Calculated properties

Task: estimate the PBEsol result for In_Sb in Pt7Sb (#225) (doped with 25% indium).
Answer: electronic density of states near the Fermi level (within about 0.4 eV) 0.979 states/eV per atom

Task: estimate the optB88-vdW result for AlB2-type TiB2 (P6/mmm).
Answer: electronic density of states near the Fermi level (within about 0.4 eV) 0.145 states/eV per atom

Q: What does PBEsol give for PdAu5Cu8 (#65) (remark: doubtful: it relaxed to a cell whose proportions differ from the given one's by over 8%)?
A: The electronic density of states near the Fermi level (within about 0.4 eV) is 0.293 states/eV per atom and the alloy formation enthalpy from the I4/mmm parent compounds Au3Cu4 and Pd3Cu4 is -8.405 meV atom⁻¹.

Task: estimate the r2SCAN result for GeSb2Te4 (#166) (+1.5% biaxial strain in the (0001) plane, indexed on the ordered cell).
Answer: electronic density of states near the Fermi level (within about 0.4 eV) 0.419 states/eV per atom

Q: What does rev-vdW-DF2 give for a neutral Mo vacancy in HfMoSi4 (P4/mmm) (24-atom cell)?
A: The electronic density of states near the Fermi level (within about 0.4 eV) is 0.395 states/eV per atom.

Q: What does LDA give for Ti5Fe4Ga (#123)?
A: The electronic density of states near the Fermi level (within about 0.4 eV) is 0.724 states/eV per atom.

Task: estimate the PBEsol result for a neutral Cu vacancy (next to 3 Co and 9 Cu) in CoNiCu2 (P3m1) (36-atom cell).
Answer: electronic density of states near the Fermi level (within about 0.4 eV) 0.888 states/eV per atom, spin polarization near the Fermi level -56.53 %, total magnetization of the cell 19.95 μ_B and maximum spin magnetic moment on a single atom 1.712 μ_B

Q: What does vdW-DF2 give for Y5Ir2In4 (#55)?
A: The electronic density of states near the Fermi level (within about 0.4 eV) is 0.597 states/eV per atom.